DFT (PBEsol) gives Sc6CoNi3Zn2 (space group I4mm) a density of 5.502 g/cm³, a mean distance to the nearest neighbour of 2.718 Å, a lattice constant a of 4.472 Å, a lattice constant c of 19.18 Å, a mean distance from Co to its 8 nearest neighbours of 2.697 Å and a mean distance from Ni to its 8 nearest neighbours of 2.708 Å.

r2SCAN+D3(BJ) predicts that Hf2TaVS4Se4 (space group C2/m) has a density of 6.418 g/cm³, a mean distance to the nearest neighbour of 2.507 Å, a lattice constant a of 12.04 Å, a lattice constant b of 7.164 Å, a lattice constant c of 8.583 Å and a β of the conventional cell of 133.8 °.

r2SCAN meta-GGA predicts that TaMoW2 (space group Fm-3m) has a density of 16.41 g/cm³, a mean distance to the nearest neighbour of 2.767 Å, a lattice constant a of 6.390 Å and a mean distance from the Mo site to its 8 nearest neighbours of 2.767 Å.

DFT (PBEsol) gives YGe2 (space group I4/mmm) a density of 5.834 g/cm³, a mean distance to the nearest neighbour of 2.524 Å, a lattice constant a of 4.068 Å, a lattice constant c of 8.056 Å and a mean distance from the Ge site to its first shell of neighbours of 2.363 Å.

DFT (PBEsol) gives YbWO4 (space group Cmmm) (remark: doubtful) a density of 9.179 g/cm³, a mean distance to the nearest neighbour of 1.978 Å and a lattice constant c of 3.105 Å.

DFT (PBEsol) gives RbKZn2Bi2 (space group P-3m1) a density of 5.474 g/cm³, a mean distance to the nearest neighbour of 3.060 Å, a lattice constant a of 4.657 Å, a lattice constant c of 10.88 Å and a mean distance from the Bi site to its 3 nearest neighbours of 2.689 Å.

r2SCAN meta-GGA gives cubic perovskite SrFeO3 (space group Pm-3m) (-3% biaxial strain in the (110) plane) a density of 5.932 g/cm³, a mean distance to the nearest neighbour of 2.028 Å, a shortest distance from O to its first shell of neighbours of 1.856 Å, a longest distance from O to its first shell of neighbours of 1.901 Å and a strain normal to the (110) plane of 1.590 %. Experimentally, unstrained SrFeO3 (perovskite, Pm-3m) has a density of 5.488 g/cm³ (from unit-cell volume).

r2SCAN meta-GGA gives Ca2MgTe3 (space group Cmcm) a density of 3.634 g/cm³, a mean distance to the nearest neighbour of 2.900 Å, a lattice constant a of 15.53 Å, a lattice constant b of 9.102 Å, a lattice constant c of 6.302 Å and a mean distance from Mg to its 4 nearest neighbours of 2.910 Å.

r2SCAN meta-GGA predicts that CsK2LiCl4 (space group Cmmm) has a density of 2.525 g/cm³, a mean distance to the nearest neighbour of 2.931 Å, a lattice constant a of 8.919 Å, a lattice constant b of 12.31 Å, a lattice constant c of 4.312 Å and a mean distance from K to its 6 nearest neighbours of 3.115 Å.

r2SCAN meta-GGA predicts that La2NiRhGe6 (space group Amm2) has a density of 7.523 g/cm³, a mean distance to the nearest neighbour of 2.547 Å, a lattice constant a of 6.256 Å, a lattice constant b of 6.249 Å, a lattice constant c of 9.883 Å and a mean distance from Rh to its 5 nearest neighbours of 2.448 Å.

r2SCAN meta-GGA gives Cu5Si (space group R32) a density of 8.314 g/cm³, a mean distance to the nearest neighbour of 2.526 Å, a lattice constant a of 4.394 Å, a lattice constant c of 12.39 Å and a mean distance from the Si site to its 12 nearest neighbours of 2.532 Å. When Cu5Si (γ, β-Mn type, P4132) is measured, the density is 7.94 g/cm³.

r2SCAN meta-GGA predicts that antiperovskite Mn3AgN (remark: not the ground state) has a density of 7.285 g/cm³, a mean distance to the nearest neighbour of 2.181 Å, a lattice constant a of 4.028 Å and a mean distance from the Ag site to its 12 nearest neighbours of 2.848 Å. As measured, it has a = 4.025 Å.

r2SCAN meta-GGA gives ZrAgAu4 (space group F-43m) a density of 14.57 g/cm³, a mean distance to the nearest neighbour of 2.863 Å, a lattice constant a of 7.663 Å and a mean distance from the Au site to its 6 nearest neighbours of 2.709 Å.

r2SCAN meta-GGA gives Cs2K3LiF6 (space group C2) a density of 3.406 g/cm³, a mean distance to the nearest neighbour of 2.363 Å, a lattice constant a of 6.315 Å, a lattice constant b of 12.65 Å, a lattice constant c of 6.323 Å and a β of the conventional cell of 103.3 °.

r2SCAN meta-GGA gives cubic TiC a density of 4.907 g/cm³, a mean distance to the nearest neighbour of 2.164 Å and a mean distance from C to its 2 nearest neighbours of 2.164 Å. When TiC (Fm-3m) is measured, the density is 4.93 g/cm³ (face-centred cubic, 298 K).

r2SCAN meta-GGA gives Cd2Pb2S3Te (space group R3m) a density of 5.483 g/cm³, a mean distance to the nearest neighbour of 2.701 Å, a lattice constant a of 4.388 Å, a lattice constant c of 47.01 Å and a mean distance from the Pb site to its 4 nearest neighbours of 2.861 Å.

r2SCAN meta-GGA gives Ag2InGaTe4 (space group I-4) a density of 5.838 g/cm³, a mean distance to the nearest neighbour of 2.704 Å, a lattice constant a of 6.438 Å, a lattice constant c of 12.50 Å and a mean distance from the Te site to its 4 nearest neighbours of 2.762 Å.

r2SCAN meta-GGA predicts that BAl3P3As (space group Pmm2) has a density of 2.883 g/cm³, a mean distance to the nearest neighbour of 2.270 Å, a lattice constant a of 3.707 Å, a lattice constant b of 3.708 Å, a lattice constant c of 10.88 Å and a mean distance from the B site to its 4 nearest neighbours of 2.140 Å.

HSE06 hybrid DFT predicts that Ba3Pb3Sr2Ta4O18 (space group P-6) has a density of 7.539 g/cm³, a mean distance to the nearest neighbour of 2.118 Å, a lattice constant a of 5.998 Å, a lattice constant c of 15.70 Å, a mean distance from Ba to its 6 nearest neighbours of 2.761 Å and a mean distance from Pb to its 6 nearest neighbours of 2.670 Å.

HSE06+D3 predicts that PdO2 (space group R-3m) has a density of 6.612 g/cm³, a mean distance to the nearest neighbour of 1.990 Å, a lattice constant a of 3.025 Å, a lattice constant c of 13.16 Å and a mean distance from the Pd site to its 6 nearest neighbours of 1.990 Å. As measured, PdO2 (rutile, P42/mnm) has a density of 7.44 g/cm³ (powder, pycnometric).

r2SCAN meta-GGA gives Pd2AuIn3 (space group P-3m1) a density of 11.38 g/cm³, a mean distance to the nearest neighbour of 2.803 Å, a lattice constant a of 4.664 Å, a lattice constant c of 5.842 Å and a mean distance from the Au site to its 8 nearest neighbours of 2.880 Å.

r2SCAN meta-GGA gives InGaAl2P4 (space group I-4) a density of 3.475 g/cm³, a mean distance to the nearest neighbour of 2.390 Å, a lattice constant a of 5.573 Å, a lattice constant c of 11.15 Å, a mean distance from In to its 4 nearest neighbours of 2.535 Å and a mean distance from Ga to its 4 nearest neighbours of 2.381 Å.

r2SCAN+D3(BJ) predicts that SnF3 (space group C2/m) has a density of 5.754 g/cm³, a mean distance to the nearest neighbour of 2.057 Å, a lattice constant a of 5.128 Å, a lattice constant b of 6.474 Å, a lattice constant c of 6.135 Å and a β of the conventional cell of 95.18 °.

r2SCAN meta-GGA predicts that V5RuGa2 (space group P-4m2) has a density of 7.728 g/cm³, a mean distance to the nearest neighbour of 2.430 Å, a lattice constant a of 4.711 Å, a lattice constant c of 4.794 Å and a mean distance from the Ga site to its 12 nearest neighbours of 2.649 Å.